CrV12Si3 (Pmmm, orthorhombic) | r²SCAN | shortest V–V bond length: 2.27 Å | V–Cr nearest-neighbor distance: 2.60 Å | V–Si nearest-neighbor distance: 2.61 Å
V5Si2P (I4/mcm, tetragonal) | r²SCAN | calculated VBM–CBM gap: 0.00 eV
Cr3Tl2Te6 (C2/m, monoclinic) | r²SCAN+rVV10 | thallium electric field gradient (Vzz): -9.09 ×10²¹ V/m² | (Vxx − Vyy)/Vzz at the Tl site: 0.19
SnKBr2F (P21/m, monoclinic) | r²SCAN+rVV10 | in-plane me*: 0.50 mₑ | electron effective mass for density of states calculations: 0.76 mₑ | effective conduction band density of states (300 K): 1.7e+19 cm⁻³ | energy separation to the next conduction band: 0.34 eV | hole effective mass mp*: 1.2 mₑ | mh* (∥ layers): 0.89 mₑ